AuTeI in P2₁/c, no. 14
functional: r2SCAN+rVV10
largest principal effective mass of holes: 1.64 m_0
vertical energy spacing from the valence band edge to the next band below: 0.37 eV
minimum CB to CB+1 separation ΔE_min around the CBM: 0.16 eV
minimum splitting between the top two valence bands near the VBM: 0.00 eV
max(⟨me*⟩, ⟨mh*⟩): 0.82 m_0

FeSbO₄ in Cmmm, no. 65
functional: r²SCAN
largest principal effective mass of holes: 9.833 m_0
vertical energy spacing from the valence band edge to the next band below: 0.96 eV

K2FeGaTe4 in I-42m
functional: r2SCAN+rVV10
largest principal effective mass of holes: 2.09 m_0
vertical energy spacing from the valence band edge to the next band below: 0.30 eV
minimum CB to CB+1 separation ΔE_min around the CBM: 0.08 eV
minimum splitting between the top two valence bands near the VBM: 0.00 eV

Rb₂BiInBr₆ in P-1, no. 2
functional: r2SCAN+rVV10
largest principal effective mass of holes: 0.31 m_0
vertical energy spacing from the valence band edge to the next band below: 2.38 eV
minimum CB to CB+1 separation ΔE_min around the CBM: 0.11 eV
minimum splitting between the top two valence bands near the VBM: 2.22 eV
max(⟨me*⟩, ⟨mh*⟩): 0.30 m_0

AlPS₄ in P-42c, no. 112
functional: r²SCAN
largest principal effective mass of holes: 1.81 m_0
vertical energy spacing from the valence band edge to the next band below: 0.84 eV
minimum CB to CB+1 separation ΔE_min around the CBM: 0.55 eV
minimum splitting between the top two valence bands near the VBM: 0.61 eV
limited DOS mass of electrons calculated with r2SCAN: 1.12 m_0

Rb₂Hg₃Se₄ in C222, no. 21
functional: r2SCAN+rVV10
largest principal effective mass of holes: 2.27 m_0
vertical energy spacing from the valence band edge to the next band below: 0.31 eV
minimum CB to CB+1 separation ΔE_min around the CBM: 1.15 eV
minimum splitting between the top two valence bands near the VBM: 0.21 eV

Mn3SnTe4 in R-3m
functional: r2SCAN+rVV10
largest principal effective mass of holes: 0.70 m_0
vertical energy spacing from the valence band edge to the next band below: 0.62 eV
minimum CB to CB+1 separation ΔE_min around the CBM: 0.03 eV
minimum splitting between the top two valence bands near the VBM: 0.28 eV

CaInSeBr₃ in P3m1, no. 156
functional: r2SCAN+rVV10
remark: or more
largest principal effective mass of holes: 50 m_0

Cs₄ZnSbCl₃ in Pmn2₁, no. 31
functional: a calculation of effective masses (r2SCAN on HSE06's structure, without spin-orbit coupling)
remark: or more
largest principal effective mass of holes: 50 m_0

Sr₃GeS₄ in Cm, no. 8
functional: r2SCAN+rVV10
largest principal effective mass of holes: 3.23 m_0
vertical energy spacing from the valence band edge to the next band below: 1.54 eV
minimum CB to CB+1 separation ΔE_min around the CBM: 0.44 eV
minimum splitting between the top two valence bands near the VBM: 1.36 eV

Sn₂SeCl₂ in P-3m1, no. 164
functional: r2SCAN+rVV10
largest principal effective mass of holes: 0.92 m_0
vertical energy spacing from the valence band edge to the next band below: 1.77 eV
minimum CB to CB+1 separation ΔE_min around the CBM: 1.13 eV
minimum splitting between the top two valence bands near the VBM: 1.52 eV
energy separation between the CBM and the opposite-spin conduction band edge: 0.00 eV
magnitude of the exchange splitting of the valence band edge: 0.00 eV

Mg₂BiI in P-3m1, no. 164
functional: r2SCAN+rVV10
remark: or more
largest principal effective mass of holes: 50 m_0

Ca₂MgSi₂O₇ in P-42₁m, no. 113
functional: r²SCAN
largest principal effective mass of holes: 20.72 m_0
vertical energy spacing from the valence band edge to the next band below: 0.05 eV
minimum CB to CB+1 separation ΔE_min around the CBM: 1.42 eV
minimum splitting between the top two valence bands near the VBM: 0.00 eV
energy separation between the CBM and the opposite-spin conduction band edge: 0.00 eV
magnitude of the exchange splitting of the valence band edge: 0.00 eV

Ba₃N₂H₄ in R-3m, no. 166
functional: r2SCAN+rVV10
largest principal effective mass of holes: 2.19 m_0
vertical energy spacing from the valence band edge to the next band below: 0.38 eV
minimum CB to CB+1 separation ΔE_min around the CBM: 1.23 eV
minimum splitting between the top two valence bands near the VBM: 0.05 eV
limited electron DOS mass: 2.52 m_0

Ge₃Ir₂Se₃ in R-3, no. 148
functional: r2SCAN+rVV10
largest principal effective mass of holes: 0.09 m_0
vertical energy spacing from the valence band edge to the next band below: 0.99 eV
minimum CB to CB+1 separation ΔE_min around the CBM: 0.00 eV
minimum splitting between the top two valence bands near the VBM: 0.92 eV
energy separation between the CBM and the opposite-spin conduction band edge: 0.00 eV
magnitude of the exchange splitting of the valence band edge: 0.00 eV

Zn2TeI2 in I-4m2
functional: r2SCAN+rVV10
largest principal effective mass of holes: 1.49 m_0
vertical energy spacing from the valence band edge to the next band below: 0.00 eV
minimum CB to CB+1 separation ΔE_min around the CBM: 1.01 eV
minimum splitting between the top two valence bands near the VBM: 0.00 eV
mean conduction-band effective mass parallel to the layers: 0.21 m_0

SnAs₂S in Pmn2₁, no. 31
functional: r2SCAN+rVV10
largest principal effective mass of holes: 0.60 m_0
vertical energy spacing from the valence band edge to the next band below: 0.65 eV
minimum CB to CB+1 separation ΔE_min around the CBM: 0.90 eV
minimum splitting between the top two valence bands near the VBM: 0.28 eV
electron mass mn* along the lightest direction parallel to the layers: 0.43 m_0
conduction-band effective mass ratio in the layer plane (heaviest to lightest direction): 1.5

InTe in C2/m, no. 12
functional: r2SCAN+rVV10
largest principal effective mass of holes: 1.86 m_0
vertical energy spacing from the valence band edge to the next band below: 0.24 eV
minimum CB to CB+1 separation ΔE_min around the CBM: 0.17 eV
minimum splitting between the top two valence bands near the VBM: 0.05 eV
average in-plane hole effective mass: 0.77 m_0
observed: InTe (tetragonal, I4/mcm): hole mass 0.26 m_e

LiCrSn₂Se₆ in P-31m, no. 162
functional: r2SCAN+rVV10
largest principal effective mass of holes: 5.38 m_0
vertical energy spacing from the valence band edge to the next band below: 0.17 eV
minimum CB to CB+1 separation ΔE_min around the CBM: 0.10 eV
minimum splitting between the top two valence bands near the VBM: 0.06 eV

Sr₆Si₂NH in I4/m, no. 87
functional: r²SCAN
largest principal effective mass of holes: 0.59 m_0
vertical energy spacing from the valence band edge to the next band below: 0.00 eV
minimum CB to CB+1 separation ΔE_min around the CBM: 0.00 eV
minimum splitting between the top two valence bands near the VBM: 0.00 eV
max(⟨me*⟩, ⟨mh*⟩): 0.34 m_0

Zn7Se5Br4 in I-4m2
functional: r2SCAN+rVV10
remark: or more
largest principal effective mass of holes: 50 m_0

ScI₃ in P6₃/mmc, no. 194
functional: r2SCAN+rVV10
largest principal effective mass of holes: 7.38 m_0
vertical energy spacing from the valence band edge to the next band below: 0.81 eV
minimum CB to CB+1 separation ΔE_min around the CBM: 0.07 eV
minimum splitting between the top two valence bands near the VBM: 0.18 eV

ThNI in P4/nmm, no. 129
functional: r2SCAN+rVV10
largest principal effective mass of holes: 5.90 m_0
vertical energy spacing from the valence band edge to the next band below: 0.00 eV
minimum CB to CB+1 separation ΔE_min around the CBM: 0.55 eV
minimum splitting between the top two valence bands near the VBM: 0.00 eV
energy separation between the CBM and the opposite-spin conduction band edge: 0.00 eV
magnitude of the exchange splitting of the valence band edge: 0.00 eV

PbInI₅ in P4/n, no. 85
functional: r2SCAN+rVV10
largest principal effective mass of holes: 5.90 m_0
vertical energy spacing from the valence band edge to the next band below: 0.00 eV
minimum CB to CB+1 separation ΔE_min around the CBM: 0.03 eV
minimum splitting between the top two valence bands near the VBM: 0.00 eV
limited electron DOS mass: 1.58 m_0

CaCu₂SiSe₄ in I222, no. 23
functional: r²SCAN
largest principal effective mass of holes: 0.476 m_0
vertical energy spacing from the valence band edge to the next band below: 1.77 eV

α-V₂O₅ in Pmmn, no. 59
functional: r2SCAN+rVV10
largest principal effective mass of holes: 13.34 m_0
vertical energy spacing from the valence band edge to the next band below: 0.01 eV
minimum CB to CB+1 separation ΔE_min around the CBM: 0.00 eV
minimum splitting between the top two valence bands near the VBM: 0.00 eV

LuZnGaO₄ in P2/m, no. 10
functional: r²SCAN
largest principal effective mass of holes: 9.05 m_0
vertical energy spacing from the valence band edge to the next band below: 0.45 eV
minimum CB to CB+1 separation ΔE_min around the CBM: 2.40 eV
minimum splitting between the top two valence bands near the VBM: 0.11 eV
energy separation between the CBM and the opposite-spin conduction band edge: 0.00 eV
magnitude of the exchange splitting of the valence band edge: 0.00 eV

Si₇AsH₇ in P1, no. 1
functional: r2SCAN+rVV10
largest principal effective mass of holes: 3.81 m_0
vertical energy spacing from the valence band edge to the next band below: 0.66 eV
minimum CB to CB+1 separation ΔE_min around the CBM: 0.31 eV
minimum splitting between the top two valence bands near the VBM: 0.56 eV
energy separation between the CBM and the opposite-spin conduction band edge: 0.00 eV
magnitude of the exchange splitting of the valence band edge: 0.00 eV

CsMn₄As₃ in P4/mmm, no. 123
functional: r2SCAN+rVV10
largest principal effective mass of holes: 42.55 m_0
vertical energy spacing from the valence band edge to the next band below: 0.00 eV
minimum CB to CB+1 separation ΔE_min around the CBM: 0.03 eV
minimum splitting between the top two valence bands near the VBM: 0.00 eV

WO₂Br₂ in Cc, no. 9
functional: a calculation of effective masses (r2SCAN on HSE06+D3's structure, without spin-orbit coupling)
largest principal effective mass of holes: 9.22 m_0
vertical energy spacing from the valence band edge to the next band below: 0.08 eV
minimum CB to CB+1 separation ΔE_min around the CBM: 0.16 eV
minimum splitting between the top two valence bands near the VBM: 0.01 eV

ordered Mg₀.₆Zn₀.₄O in I4/mmm, no. 139
functional: r²SCAN
remark: or more
largest principal effective mass of holes: 50 m_0

ordered Na₀.₅Li₀.₅ZnSb in I-42d, no. 122
functional: r²SCAN
largest principal effective mass of holes: 0.28 m_0
vertical energy spacing from the valence band edge to the next band below: 0.00 eV
minimum CB to CB+1 separation ΔE_min around the CBM: 0.00 eV
minimum splitting between the top two valence bands near the VBM: 0.00 eV
max(⟨me*⟩, ⟨mh*⟩): 0.28 m_0